First-principles data

formula, symmetry, system, method, ionization potential [eV]
BN, Fmm2, "two-dimensional crystal, 3L", r²SCAN, 5.93